Q: What does r²SCAN+rVV10 give for C14 YOs2 (P63/mmc)?
A: The K_0 is 231 GPa.

Q: What does r2SCAN meta-GGA give for a neutral O vacancy in cubic TlPaO3 (Pm-3m) (μ_O at the O-rich limit)?
A: The formation enthalpy is 5.66 eV.

Q: What does r²SCAN+rVV10 give for the (001) surface plane of tetragonal ordered Mg0.75Hg0.25S (I-42m)?
A: The γ_surf is 0.79 J/m².

Task: estimate the r2SCAN meta-GGA result for rhombohedral LiScS2 (R-3m).
Answer: volume per atom 17.9 Å³/atom

Q: What does r2SCAN meta-GGA give for triclinic PbNi4O8 (P-1)?
A: The theoretical density is 5.76 g/cc and the crystal binding energy relative to isolated atoms is 4.42 eV atom⁻¹.

Task: estimate the r²SCAN+rVV10 result for triclinic Cd8Zn3PdTe12 (P1).
Answer: theoretical density 5.88 g/cc, decomposition energy ΔE_d (compound minus competing phases) 65 meV/atom and crystal binding energy relative to isolated atoms 2.54 eV atom⁻¹

Q: What does rev-vdW-DF2 give for CaH (R-3m)?
A: The heat of formation is -0.43 eV atom⁻¹.

Q: What does the study of adsorption in BEEF-vdW (on RPBE's structures) give for the (130) surface of Ti3IrO (Cmcm)?
A: The BEEF-vdW ensemble spread of the O* binding energy is 0.33 eV, the Bayesian error estimate for the OH adsorption energy (BEEF-vdW) is 0.28 eV and the standard deviation of E_ads(O) − E_ads(OH) over the BEEF-vdW ensemble is 0.16 eV.

Task: estimate the r2SCAN meta-GGA result for the (310) surface plane of monoclinic Zn16GeSi16Sb31 (C2).
Answer: γ_surf 0.68 J/m²

Q: What does r²SCAN+rVV10 give for sigma-phase Nb2Ir?
A: The K_0 is 255 GPa.

Q: What does HSE06 hybrid DFT give for rhombohedral Mg2ScCr3S8 (R-3m)?
A: The theoretical VBM–CBM gap is 2.26 eV.

Task: estimate the r²SCAN+rVV10 result for monoclinic CuNbTe2 (P21/m).
Answer: modulus of rigidity 43 GPa and Young's modulus 109 GPa

Q: What does r²SCAN+rVV10 give for hexagonal Cu3In (P63/mmc)?
A: The volume per atom is 13.6 Å³/atom.

Q: What does r2SCAN meta-GGA give for the (001) surface plane of tetragonal BaNi2Ge2 (I4/mmm)?
A: The energy of hydrogen adsorption with the regularized-restored SCAN (r²SCAN) functional is -0.02 eV, the energy of sulfur adsorption with the regularized-restored SCAN (r²SCAN) functional is -2.01 eV and the r2SCAN adsorption energy of H relative to that of S is 1.99 eV.

Task: estimate the the study of doping limits (r²SCAN+rVV10, against HSE06's band edges) result for Cu2GaAlSe4 (I-4).
Answer: n-type Fermi-level limit below E_C 0.85 eV, p-type doping limit relative to the valence band maximum -0.29 eV and lower of the n-type and p-type doping limits -0.29 eV

Q: What does r²SCAN+rVV10 give for the (10-17) surface plane of rhombohedral Si2BAs (R3m) (remark: may be polar)?
A: The γ_surf is 1.47 J/m².

Q: What does HSE06 hybrid DFT give for monoclinic Ag3AuIr4(SO4)8 (C2/m)?
A: The theoretical band gap in the presence of spin-orbit coupling is 3.31 eV, the theoretical density is 5.20 g/cc and the decomposition energy ΔE_d (compound minus competing phases) is 17 meV/atom.

Task: estimate the r2SCAN meta-GGA result for monoclinic TiSi2O6 (C2).
Answer: heat of formation -3.07 eV atom⁻¹

Q: What does r²SCAN+U give for orthorhombic CaMoO3 (face: (0 0 1))?
A: The overpotential for water oxidation to O₂ is 1.81 V, the ΔG_O* − ΔG_OH* is 0.19 eV and the ΔG_OH* is -1.06 eV.

Q: What does r2SCAN meta-GGA give for the (10-10) surface plane of hexagonal Sc2BiSe (P-6m2) (remark: on the Bi side of (10−10), N next to Sc, H to Bi and Sc)?
A: The DFT-r2SCAN reaction barrier for NH3 dissociation from the adsorbed molecular precursor is 0.79 eV, the DFT-r2SCAN transition-state energy for bond cleavage in NH3 is -0.567 eV and the E_FS(NH3 dissociation, adjacent fragments, r²SCAN) is -1.50 eV.

Q: What does RPBE give for the (010) surface plane of orthorhombic Sc5Te2 (Cmcm)?
A: The ΔE_N (RPBE) is -0.84 eV.

Q: What does HSE06 hybrid DFT give for orthorhombic BiTiO3Cl (Pnma)?
A: The magnetic moment per atom is 0.00 μB/atom.

Q: What does r2SCAN meta-GGA give for cubic W31Ga (Fm-3m)?
A: The heat of formation is 0.02 eV atom⁻¹.

Task: estimate the r²SCAN+rVV10 result for CuGe7As8Te20 (P1).
Answer: modulus of rigidity 13 GPa and Young's modulus 35 GPa

Task: estimate the r2SCAN meta-GGA result for a neutral Ca vacancy in sodalite-type tetracalcium trialuminate.
Answer: ΔM_tot per vacancy 2 μB

Task: estimate the r2SCAN meta-GGA result for the (001) surface of Pt31HfS32 (Imm2).
Answer: γ_surf 1.06 J/m²

Task: estimate the r²SCAN+rVV10 result for the (010) surface of CdBeSe2 (Pna21).
Answer: ionization potential (IP) 6.14 eV

Task: estimate the r2SCAN meta-GGA result for olivine-type Mg2SiS4 (Pnma).
Answer: heat of formation -1.33 eV atom⁻¹

Task: estimate the r²SCAN (on a learned potential's structures, which DFT didn't relax again where its forces were small, with any size correction from that potential's own relaxations) result for Na3LaTa4O12F2 (R-3m).
Answer: 3D O vacancy migration barrier 1.55 eV

Task: estimate the DD-r²SCANH with spin-orbit coupling result for InAl2N3 (Cmc21).
Answer: theoretical VBM–CBM gap 4.13 eV

Q: What does r2SCAN meta-GGA give for orthorhombic NpCoPt (Imma)?
A: The theoretical density is 15.61 g/cc, the decomposition energy ΔE_d (compound minus competing phases) is 178 meV/atom, the crystal binding energy relative to isolated atoms is 5.46 eV atom⁻¹ and the N(E_F) is 0.96 per eV per atom.

Task: estimate the HSE06 hybrid DFT result for a neutral O vacancy in Ag2GaAlO4 (Pc) (O-rich).
Answer: formation enthalpy 3.67 eV